| Crystal | Symmetry | System | Theory | Remark | Result |
|---|---|---|---|---|---|
| GaN | - | complex of Li incorporated on the Ga sublattice and Al incorporated on the Ga sublattice, spin state with total moment 2 μB for defect charge 0 and 1 μB for defect charge -1 | HISS | from an extrapolated curve; such barriers missed their lab check, and real ones can be far lower | classical barrier to electron trapping by the defect in charge state 0, from configuration-coordinate curves 1.26 eV; hole capture barrier E_b (classical, CCD, initial charge state q = -1) 0.03 eV |
| non-crystalline In-Ga oxide of metal composition In:Ga = 1:2 | - | O atom (bonded to 1 In and 3 Ga at 1.90 to 2.54 Å), quenched sample no. 6, free of defects | DFT-r2SCAN | such values missed their lab check; a learned potential made the glass | C_Q(¹⁷O) 2.85 MHz; quadrupole asymmetry parameter η 0.23 |
| IrSi | Pnma | Li migration by the vacancy mechanism, on Si's site, paired with a vacancy of Si, axes b < a < c | RPBE on r2SCAN geometries | the same calculation in r2SCAN missed its lab check | Q at fixed vacancy concentration 0.56 eV |
| β-Si3N4 (10-10) surface without adsorbates | - | C atom (in C6H17HfN3; bonded to 3 H and N; 4.6 Å above the adsorbate-free surface's top heavy atom; one of 3 alike) of reacted Hf(NMe2)4 (split into C6H17HfN3 (on N and Si), H (on N) and C2H6N (on Si)), coverage = 0.76/nm2 | HSE06 ΔSCF on r2SCAN+rVV10 geometries | not checked against measurements; other products may be lower | C 1s core-level shift (CLS) vs. C bonded to 3 H and N in gas-phase TDMAH, averaged over 8 such atoms 1.50 eV |